[PBE] NaSr3TaAs4 (space group C2, #5): crystallographic density D_x = 4.64 g/cm^3, atomization energy per atom = 3.74 eV per atom
[r2SCAN] Co2RhS4 (space group Imma): total magnetic moment per atom = 0.0 Bohr magnetons per atom